Simulation summary

Q: What does r²SCAN give for rhombohedral YTaN (space group #166)?
A: The net magnetic moment is 0.00 μB/atom.

Q: What does r²SCAN give for tetragonal CaAg₂S₂ (space group #141)?
A: The net magnetic moment is 0.00 μB/atom.

Task: estimate the r²SCAN result for monoclinic AsSe₂ (space group #4).
Answer: net magnetic moment 0.00 μB/atom

Q: What does r2SCAN+rVV10 give for ArSe2 (space group C2/c)?
A: The net magnetic moment is 0.00 μB/atom.

Task: estimate the HSE result for tetragonal NaReO₃ (space group #127) (remark: the magnetic order is undecided).
Answer: net magnetic moment 0.03 μB/atom

Task: estimate the r2SCAN+rVV10 result for monoclinic BiPtO₄ (space group #3) (remark: the magnetic order is undecided).
Answer: net magnetic moment 0.00 μB/atom

Q: What does r²SCAN give for hexagonal CaSc₂O₄ (space group #174)?
A: The net magnetic moment is 0.00 μB/atom.

Task: estimate the r²SCAN result for monoclinic Ni₃Sn₄ (space group #12).
Answer: net magnetic moment 0.00 μB/atom

Q: What does r²SCAN give for NaRu3O8 (space group P-3m1) (remark: the magnetic order is undecided)?
A: The net magnetic moment is 0.00 μB/atom.

Q: What does r²SCAN give for triclinic Cu₃Si₃B₂ (space group #2)?
A: The net magnetic moment is 0.00 μB/atom.

Task: estimate the r²SCAN result for Fe9Si (space group P63/mmc).
Answer: net magnetic moment 2.28 μB/atom

Q: What does r²SCAN give for monoclinic Mg₂Al₂O₅ (space group #12)?
A: The net magnetic moment is 0.00 μB/atom.

Q: What does r2SCAN+rVV10 give for orthorhombic ZrP₂ (space group #62)?
A: The net magnetic moment is 0.00 μB/atom.

Q: What does r²SCAN give for hexagonal Li₄O (space group #191)?
A: The net magnetic moment is 0.00 μB/atom.

Task: estimate the r2SCAN+rVV10 result for orthorhombic RhNb₂O₇ (space group #52) (remark: the magnetic order is undecided).
Answer: net magnetic moment 0.10 μB/atom

Task: estimate the r2SCAN+rVV10 result for rhombohedral Hf₂PNSe (space group #160).
Answer: net magnetic moment 0.00 μB/atom